First-principles data

Q: What does DFT (r2SCAN) give for one P atom captured by the Si monovacancy in iridium monosilicide (IrSi) in Pnma (P next to 6 Ir and 2 Si)?
A: The shortest P-Ir distance is 2.35 Å, the shortest P-Si distance is 2.75 Å and the distance of P from the nearest ideal Si site (a vacated one) is 0.01 Å.